{"compound": "Sb2Cl3I3", "space_group": "P31m", "system": "sheet, 2 layers", "method": "PBE0@PBE", "remark": "doubtful", "ionization potential [eV]": 7.8}
{"compound": "6H-CdI2", "space_group": "P-3m1", "system": "sheet, 2 layers", "method": "HSE06+D3(BJ)", "CBM depth below vacuum [eV]": 3.6}
{"compound": "LuScTi2O7", "space_group": "C2", "method": "SevenNet-l3i5 (machine-learned potential)", "Voigt–Reuss–Hill shear modulus [GPa]": 44.35, "VRH Young's modulus [GPa]": 119.6, "ν_VRH": 0.348}
{"compound": "ε-FeSi", "space_group": "P213, #198", "system": "cobalt replacing iron (CoFe), 6.25% Co", "method": "PBEsol", "calculated E_LUMO − E_HOMO [eV]": 0.000}